Calculations on a complex of F replacing O and Ga replacing Mg in rock-salt magnesium oxide (charge +1, spin 1/2, about C4v symmetry, nucleus: O with 5 Mg at 2.09 to 2.13 Å and 1 Ga at 2.15 Å, 2.15 Å from the atom with the most spin, mean of 4 alike) with PBEsol on HSE06 geometries (remark: this charge is never the stable one) yield an a_iso(¹⁷O) of -102 MHz, an A_dip(¹⁷O) (A∥ = A_iso + 2A_dip) of -12.1 MHz, a CQ(¹⁷O) of -1.67 MHz and an integrated spin magnetization in the atom's Voronoi volume of 0.086 electrons.

With r²SCAN on HSE06 geometries, we obtain for Hf on Al's site next to N on O's site in alpha-Al2O3 [R-3c] (charge -1, spin 1/2, about C1 symmetry, nucleus: O with 3 Al at 1.79 to 1.99 Å and 1 Hf at 2.08 Å, 2.08 Å from the atom with the most spin) (remark: in a test radical the isotropic part was over 25% off the all-electron value) an a_iso(¹⁷O) of -3.64 MHz and an A_dip(¹⁷O) (A∥ = A_iso + 2A_dip) of -5.70 MHz.

With DD-PBE0 on HSE06 geometries, we obtain for Cr replacing Ti in anatase (titanium dioxide) (charge +2, spin 1, about Cs symmetry, nucleus: O with 3 Ti at 1.92 to 1.99 Å, 4.35 Å from the atom with the most spin, mean of 2 alike) (remark: a lower, rearranged state exists; the ground state is unsure) an a_iso(¹⁷O) of -3.07 MHz, an A_dip(¹⁷O) (A∥ = A_iso + 2A_dip) of -2.84 MHz, a CQ(¹⁷O) of -1.08 MHz and an integrated spin magnetization in the atom's Voronoi volume of 0.032 electrons.

Calculations on a complex of Y replacing Hf and interstitial H in hafnon (hafnium silicate) (charge -1, spin 1/2, about C1 symmetry, nucleus: O with 1 Si at 1.64 Å and 2 Hf at 2.12 to 2.28 Å, 2.02 Å from the atom with the most spin) with PBEsol on HSE06 geometries (remark: this charge is never the stable one) yield an a_iso(¹⁷O) of -33.7 MHz, an A_dip(¹⁷O) (A∥ = A_iso + 2A_dip) of -13.5 MHz, a CQ(¹⁷O) of -2.39 MHz and an integrated spin magnetization in the atom's Voronoi volume of 0.080 electrons.